Simulation summary

A surface Cu atom (bonded to 9 Cu, and to Si of the adsorbate; 0.1 Å above the adsorbate-free surface's top heavy atom; one of 3 alike) beside the adsorbed product of the step SiHMe3 → SiMe3* + H* on pristine Cu(111) (coverage 1.14 × 10¹⁴ cm⁻²) was studied in RPBE ΔSCF on r²SCAN+rVV10 geometries (remark: its lab check passed, but had no case like this; the product may have lower forms), where its binding energy of the Cu 2p3/2 photoemission line (zero at the Fermi level, calibrated using one measured line) equals 932.73 eV and its Cu 2p3/2 core-level shift with respect to the substrate line equals -0.08 eV.